Calculated properties

r2SCAN predicts that the (01-11) surface of Li3Ag2Zn4 (P-3m1) has an electron work function of 3.17 eV.
r2SCAN gives Sm2IrO6 (I41/a) (remark: 4f moments left out) a magnetization M of 0.00 Bohr magnetons per atom.
HSE06+D3 gives Li5SrMgBi2Sb (R3m) a calculated bandgap of 1.06 eV.
r2SCANh predicts that monoclinic lanthanum dititanate has an ε_∞ of 4.86, a lowest optical phonon frequency at Γ of 37 cm⁻¹ and a highest zone-centre vibrational frequency including the LO shift of 840 cm⁻¹.
r2SCAN0 predicts that Rb3TaO3(O2) (P21/c) has a calculated bandgap of 6.09 eV.
r2SCAN+rVV10 predicts that barium metavanadate (BaV2O6) (Pbam) has a density of 4.82 g/cm^3, an energy relative to competing phases of 54 meV/atom and a cohesive energy of 6.04 eV/atom.
Boltzmann transport with scattering in proportion to the density of states (r2SCAN's bands fitted to HSE06's, with spin-orbit coupling) gives Sr2GeI2 (C2/m) (temperature: 600, bands: hse06) a S (undoped, T = 600 K, τ⁻¹ ∝ DOS) of -406 uV/K.
r2SCAN gives the (111) surface plane of half-Heusler NiHfSi (nonmagnetic calculation) a surface energy σ of 2.28 J/m^2.
r2SCAN+rVV10 gives the (331) surface of TaIrSi (F-43m) (remark: may be polar) a surface energy σ of 3.00 J/m^2.
PBEsol gives WTi (Fd-3m) a density of 12.27 g/cm^3, an energy relative to competing phases of 30 meV/atom and an electronic density of states at the Fermi level N(E_F) of 1.54 per eV per atom.
r2SCAN+rVV10, quasi-harmonic to first order gives Hf2BeGeTe (P-6m2) an average linear CTE at 300 K (r2SCAN) of 8.4 ppm/°C, an average linear thermal expansion coefficient from 300 to 1000 K calculated with r2SCAN of 9.1 ppm/°C, a r2SCAN Grüneisen parameter γ at 300 K of 1.53, a r2SCAN thermal pressure coefficient at 300 K of 3.10 MPa/K, a linear thermal expansion coefficient along the a axis at 300 K (r2SCAN) of 7.3 ppm/°C and a r2SCAN b-axis CTE at 300 K of 7.3 ppm/°C.
r2SCAN+D4 predicts that Ge2Si4As (P-3m1) (temperature: 300) has a lattice thermal conductivity κ_L in the c direction at 300 K from the phonon BTE with the r2SCAN functional of 3.57 W/(m K).